Simulation summary

PBE with harmonic transition-state theory and trapping run on H in Cu doped with 500 ppm Ti at T = 155 °C finished: log10(D_app [m²/s]) = -10.67